DFT results

BiAlSeCl$_4$ (I$\bar{4}$) by r2SCAN+rVV10 → mean Bader charge on bismuth atoms 1.33 e, mean Bader charge on aluminum atoms 2.46 e, mean Bader charge on selenium atoms -0.59 e, mean Bader charge on chlorine atoms -0.80 e
SrMgAg$_2$Sn$_2$ (P$\bar{3}$m1) by DFT-r2SCAN → mean Bader charge on strontium atoms 1.38 e, mean Bader charge on magnesium atoms 1.58 e, mean Bader charge on silver atoms -0.81 e, mean Bader charge on tin atoms -0.67 e
RbKH$_2$Br$_4$ (I422) by r2SCAN+rVV10 → mean Bader charge on rubidium atoms 0.84 e, mean Bader charge on potassium atoms 0.86 e, mean Bader charge on hydrogen atoms 0.29 e, mean Bader charge on bromine atoms -0.57 e
CsInP (C2/m) by r2SCAN+rVV10 → mean Bader charge on cesium atoms 0.71 e, mean Bader charge on indium atoms 0.52 e, mean Bader charge on phosphorus atoms -1.23 e
Hf$_2$ZnAl$_2$ (C2/m) by DFT-r2SCAN → mean Bader charge on hafnium atoms 1.17 e, mean Bader charge on zinc atoms -1.88 e, mean Bader charge on aluminum atoms -0.23 e
Cs$_2$Cd$_3$Te$_4$ (Ibam) by r2SCAN+rVV10 → mean Bader charge on cesium atoms 0.79 e, mean Bader charge on cadmium atoms 0.58 e, mean Bader charge on tellurium atoms -0.83 e
ScMnCoB2 (I-4m2) by DFT-r2SCAN → mean Bader charge on scandium atoms 1.64 e, mean Bader charge on manganese atoms 0.43 e, mean Bader charge on cobalt atoms -0.23 e, mean Bader charge on boron atoms -0.92 e
CeIr2Si (I41/amd) by DFT-r2SCAN → mean Bader charge on cerium atoms 1.64 e, mean Bader charge on iridium atoms -1.47 e, mean Bader charge on silicon atoms 1.30 e
BaLa$_2$TiO$_5$ (Immm) by r2SCAN+U → mean Bader charge on barium atoms 1.26 e, mean Bader charge on lanthanum atoms 1.90 e, mean Bader charge on titanium atoms 2.03 e, mean Bader charge on oxygen atoms -1.42 e
C$_6$H$_6$AgClN$_4$O$_4$ (P$\bar{1}$) by r2SCAN+rVV10 → mean Bader charge on silver atoms 0.63 e, mean Bader charge on carbon atoms 0.33 e, mean Bader charge on oxygen atoms -1.05 e, mean Bader charge on nitrogen atoms -0.81 e, mean Bader charge on hydrogen atoms 0.26 e, mean Bader charge on chlorine atoms 3.28 e
NiCo$_2$Te$_6$ (P$\bar{3}$1m) by r2SCAN+rVV10 → mean Bader charge on nickel atoms 0.05 e, mean Bader charge on cobalt atoms 0.09 e, mean Bader charge on tellurium atoms -0.04 e
Na$_2$SnGeBr$_6$ (R3) by r2SCAN+rVV10 → mean Bader charge on sodium atoms 0.87 e, mean Bader charge on tin atoms 1.18 e, mean Bader charge on germanium atoms 1.01 e, mean Bader charge on bromine atoms -0.66 e
U2Cu2As3O (P4/nmm) by DFT-r2SCAN → mean Bader charge on uranium atoms 1.89 e, mean Bader charge on copper atoms 0.13 e, mean Bader charge on arsenic atoms -0.91 e, mean Bader charge on oxygen atoms -1.31 e
LaCu2In2 (C2/m) by DFT-r2SCAN → mean Bader charge on lanthanum atoms 1.48 e, mean Bader charge on copper atoms -0.56 e, mean Bader charge on indium atoms -0.18 e
NbV$_2$Ga (P4/mmm) by DFT-r2SCAN → mean Bader charge on niobium atoms -0.02 e, mean Bader charge on vanadium atoms 0.43 e, mean Bader charge on gallium atoms -0.84 e
Li$_2$CdSb (Fm$\bar{3}$m) by DFT-r2SCAN → mean Bader charge on lithium atoms 0.87 e, mean Bader charge on cadmium atoms -0.29 e, mean Bader charge on antimony atoms -1.45 e